First-principles data

crystal, space group, system, method, result
Nb4N3, I4/mmm, "Y diffusing by the vacancy mechanism, on Nb's site, paired with a vacancy of Nb", r2SCAN, Bader charge of Y (in the lowest state) 1.71 e; magnetic moment of Y (in the lowest state) 0 μB; relaxation volume (in the lowest state) 3.3 Å³; shortest Y-N distance (in the lowest state) 2.28 Å
Ta4N5, I4/m, diffusion of interstitial Y, r2SCAN, Bader charge of Y (at the transition state) 1.87 e; magnetic moment of Y (at the transition state) 0 μB; relaxation volume (at the transition state) 25.0 Å³; shortest Y-N distance (at the transition state) 2.17 Å
bixbyite Y2O3, -, "vacancy-Si pair (VO–SiY), charge -1, on the Y site with 6 O at 2.25 to 2.33 Å, atom: Y with 5 O at 2.14 to 2.38 Å, 2.4 Å from the defect", r2SCAN, Bader charge of Y (ground state) 2.12 e; change in the Bader charge of Y (from the perfect crystal) -0.08 e
monoclinic HfO2, P21/c, "Y-Lu pair (YHf–LuHf), charge 0, atom: Y with 7 O at 2.16 to 3.02 Å, part of the defect", r2SCAN, Bader charge of Y (ground state) 2.22 e